DFT results

crystal; space group; theory; result; observed
Ca1 O5 V2; Pmmn; r2SCAN+U; mean linear thermal expansion (1000 K) 11.8 ppm/K; -
Y2SiO4(CO3); P-1; r²SCAN; "mean linear thermal expansion (100 K) 2.9 ppm/K; mean linear thermal expansion (200 K) 5.6 ppm/K; mean linear thermal expansion (300 K) 6.8 ppm/K; mean linear thermal expansion (400 K) 7.5 ppm/K; mean linear thermal expansion (500 K) 7.9 ppm/K; mean linear thermal expansion (700 K) 8.4 ppm/K"; -
zeta-Mn2N; Pbcn; r²SCAN; "mean linear thermal expansion (100 K) 6.0 ppm/K; mean linear thermal expansion (200 K) 11.1 ppm/K; mean linear thermal expansion (300 K) 13.2 ppm/K; mean linear thermal expansion (400 K) 14.2 ppm/K; mean linear thermal expansion (500 K) 14.6 ppm/K; mean linear thermal expansion (700 K) 15.0 ppm/K"; -
hexagonal diamond Si; P63/mmc; r²SCAN; "mean linear thermal expansion (100 K) -0.3 ppm/K; mean linear thermal expansion (200 K) 1.6 ppm/K; mean linear thermal expansion (300 K) 2.8 ppm/K; mean linear thermal expansion (400 K) 3.4 ppm/K; mean linear thermal expansion (500 K) 3.7 ppm/K; mean linear thermal expansion (700 K) 4.0 ppm/K"; Si (diamond, Fd-3m): linear thermal expansion coefficient 2.59 10⁻⁶/K (300 K)
WC-type NbN; P-6m2; r²SCAN; "mean linear thermal expansion (100 K) 1.1 ppm/K; mean linear thermal expansion (200 K) 3.2 ppm/K; mean linear thermal expansion (300 K) 4.4 ppm/K; mean linear thermal expansion (400 K) 5.1 ppm/K; mean linear thermal expansion (500 K) 5.4 ppm/K; mean linear thermal expansion (700 K) 5.7 ppm/K"; NbN (cubic B1, Fm-3m): linear thermal expansion coefficient 10 10⁻⁶/K (273 to 1273 K)
AgCu2PS4; Pmn21; r²SCAN; "mean linear thermal expansion (100 K) 7.3 ppm/K; mean linear thermal expansion (200 K) 11.3 ppm/K; mean linear thermal expansion (300 K) 12.8 ppm/K; mean linear thermal expansion (400 K) 13.4 ppm/K; mean linear thermal expansion (500 K) 13.7 ppm/K; mean linear thermal expansion (700 K) 14.0 ppm/K"; -
orthorhombic SrHfO3; Pnma; r²SCAN; "mean linear thermal expansion (100 K) 4.3 ppm/K; mean linear thermal expansion (200 K) 6.7 ppm/K; mean linear thermal expansion (300 K) 7.9 ppm/K; mean linear thermal expansion (400 K) 8.4 ppm/K; mean linear thermal expansion (500 K) 8.8 ppm/K; mean linear thermal expansion (700 K) 9.1 ppm/K"; linear thermal expansion coefficient 11.3 10⁻⁶/K (orthorhombic perovskite, ceramic, 300 to 1100 K, average linear, high-temperature X-ray diffraction)
wurtz-kesterite Ag2ZnSiS4; -; r²SCAN; "mean linear thermal expansion (100 K) 4.8 ppm/K; mean linear thermal expansion (200 K) 8.1 ppm/K; mean linear thermal expansion (300 K) 9.3 ppm/K; mean linear thermal expansion (400 K) 9.8 ppm/K; mean linear thermal expansion (500 K) 10.0 ppm/K; mean linear thermal expansion (700 K) 10.3 ppm/K"; -
B3 Ru2; P6_3/mmc; r²SCAN; "mean linear thermal expansion (100 K) 1.3 ppm/K; mean linear thermal expansion (200 K) 3.4 ppm/K; mean linear thermal expansion (300 K) 4.9 ppm/K; mean linear thermal expansion (400 K) 5.7 ppm/K; mean linear thermal expansion (500 K) 6.2 ppm/K; mean linear thermal expansion (700 K) 6.8 ppm/K"; -
Ga3AlP4; P-43m; r²SCAN; "mean linear thermal expansion (100 K) 1.1 ppm/K; mean linear thermal expansion (200 K) 3.7 ppm/K; mean linear thermal expansion (300 K) 4.9 ppm/K; mean linear thermal expansion (400 K) 5.4 ppm/K; mean linear thermal expansion (500 K) 5.6 ppm/K; mean linear thermal expansion (700 K) 5.9 ppm/K"; -
defect chalcopyrite ZnAl2Se4; -; r²SCAN; "mean linear thermal expansion (100 K) 4.5 ppm/K; mean linear thermal expansion (200 K) 7.1 ppm/K; mean linear thermal expansion (300 K) 8.0 ppm/K; mean linear thermal expansion (400 K) 8.4 ppm/K; mean linear thermal expansion (500 K) 8.6 ppm/K; mean linear thermal expansion (700 K) 8.7 ppm/K"; -
SrV3O7; Pnma; r2SCAN+U; "mean linear thermal expansion (200 K) 6.7 ppm/K; mean linear thermal expansion (300 K) 8.5 ppm/K; mean linear thermal expansion (400 K) 9.4 ppm/K; mean linear thermal expansion (500 K) 9.8 ppm/K; mean linear thermal expansion (700 K) 10.2 ppm/K"; -
ordered Mg0.25Zn0.75O; Pmn2_1; r²SCAN; "mean linear thermal expansion (200 K) 2.5 ppm/K; mean linear thermal expansion (300 K) 4.4 ppm/K; mean linear thermal expansion (400 K) 5.3 ppm/K; mean linear thermal expansion (500 K) 5.8 ppm/K; mean linear thermal expansion (700 K) 6.3 ppm/K; mean linear thermal expansion (1000 K) 6.6 ppm/K"; -
Mn; I-43m; r²SCAN; mean linear thermal expansion (1000 K) 18.8 ppm/K; -
B6 Nb5; Cmmm; r²SCAN; "mean linear thermal expansion (1000 K) 7.1 ppm/K; mean linear thermal expansion (1300 K) 7.3 ppm/K"; -
L12 TaRh3; Pm-3m; r²SCAN; "mean linear thermal expansion (100 K) 5.0 ppm/K; mean linear thermal expansion (200 K) 7.0 ppm/K; mean linear thermal expansion (300 K) 7.5 ppm/K; mean linear thermal expansion (400 K) 7.7 ppm/K; mean linear thermal expansion (500 K) 7.8 ppm/K; mean linear thermal expansion (700 K) 7.9 ppm/K"; -